Al₄Se₃SCl₄ [P3m1]
functional: PET-MAD-S 1.6+D3(BJ) (machine-learned potential)
GH: 14.92 GPa
modulus of elasticity (Hill average): 37.87 GPa
C11: 78.92 GPa
C12: 26.20 GPa
C13: 5.74 GPa
C33: 37.58 GPa

Y₄O [Pm3̄m], Hf_Y center (12-fold site), 1 in 32
functional: rev-vdW-DF2
remark: doubtful: it includes the strain energy of another functional's geometry
substitution energy: 0.11 eV

Ni₈Ge [I4/mmm], neutral Hᵢ center, 27-atom cell, Ge-rich
functional: PET-OMat-S (machine-learned potential)
E_form: -0.08 eV

CaMoSiO5 [C2/c], neutral Ca vacancy, 32-atom cell, from the pure elements
functional: GGA-PBEsol
E_form: 4.27 eV

PdCu₄ [I4/m]
functional: r²SCAN
density of electronic states g(E) within roughly 0.4 eV on either side of the Fermi level: 0.311 states/eV per atom

TiPdP [Pnma], (001) surface, 7.3 Å film
functional: MS-B86bl
density of electronic states g(E) within roughly 0.2 eV on either side of the Fermi level: 0.823 states/eV per atom

YMo₂Si₂C [P4/mmm]
functional: GGA-PBEsol
density of electronic states g(E) within roughly 0.4 eV on either side of the Fermi level: 0.538 states/eV per atom

SrZnO₂(100) [Pnma], 14.5 Å film
functional: BEEF-vdW
remark: doubtful: it includes the strain energy of another functional's geometry
surface formation energy: 1.10 J/m²